First-principles data

Crystal; System; Functional; 3D migration barrier [eV]
rock-salt MgO; interstitial S (S_i) diffusion, q=0; HSE06; 1.36